Calculated properties

Q: What does PET-OMat-S (machine-learned potential) give for Ba2MgS2Br2 (space group I4/mmm, #139) (-1% isotropic strain within the (100) plane)?
A: The energy relative to the unstrained structure is 1.350 meV/atom and the average in-plane stress (σxx + σyy)/2 (tensile > 0) is -0.730 GPa.